Computed values

Hf4ZrSSe9 (No. 156), neutral vacant Hf site (Vac_Hf) (site 1 of 4), 45-atom cell by rVV10 (remark: doubtful: the moment doesn't fit the electron count, so bands are partly filled on this k-mesh) => net spin magnetization integrated over the cell 1.753 μ_B, maximum local spin moment 0.213 μ_B
In2GaSe3 (No. 12), neutral vacant In site (Vac_In) (next to 1 In and 3 Se), 36-atom cell by rVV10 => net spin magnetization integrated over the cell 1 μ_B, maximum local spin moment 0.359 μ_B
2H-AgNiO2 (P63/mmc), neutral Ni vacancy, 32-atom cell by HSE06 => net spin magnetization integrated over the cell 4 μ_B
CuF3 (No. 167), S incorporated on the F sublattice (S_F), 1 in 24 by HSE06 => net spin magnetization integrated over the cell 3 μ_B, maximum local spin moment 1.209 μ_B
1T-PtS2 (No. 164), vanadium incorporated on the Pt sublattice, 25% V by r2SCAN+rVV10 (remark: doubtful: the moment doesn't fit the electron count, so bands are partly filled on this k-mesh) => net spin magnetization integrated over the cell 1.279 μ_B, maximum local spin moment 1.502 μ_B
cubic BaSnO3 (Pm-3m), Ru substituting for Sn, 1 in 8 by LDA => net spin magnetization integrated over the cell 2.074 μ_B, maximum local spin moment 1.338 μ_B
YSiTe3, neutral vacant Y site (Vac_Y) in a sheet, 40-atom cell by LDA (remark: doubtful: the moment doesn't fit the electron count, so bands are partly filled on this k-mesh) => net spin magnetization integrated over the cell 1.999 μ_B, maximum local spin moment 0.142 μ_B
Cu4In3AlO8 (C2/m), neutral Cu vacancy (2-fold site), 32-atom cell by r2SCAN => net spin magnetization integrated over the cell 1 μ_B, maximum local spin moment 0.151 μ_B